Computed values

Ti at the Σ13 (510)[001] symmetric tilt grain boundary in fcc Cu, substituting for Cu, 3.07 solute atoms per nm² / DFT (r2SCAN) / minimum Ti-Cu distance 2.66 Å / Q_Bader of solute Ti 1.46 e / extra boundary-normal displacement of the grains compared with the clean boundary (positive = expansion) 0.04 Å